Calculated properties

With r2SCAN+rVV10, we obtain for a 3-layer stack of α-In2Se3-type Ga2Se3 (fourfold side down) in AbBcA BaAcB AbBcA stacking (sites lettered from the bottom, anions in capitals) (remark: not checked against measurements; rough, as the gap is nearly or fully closed) a layer-projected weight of the conduction band minimum (CBM) on layer 2 from the bottom of 5 % and a layer-projected weight of the conduction band minimum (CBM) on layer 3 from the bottom of 0.00 %.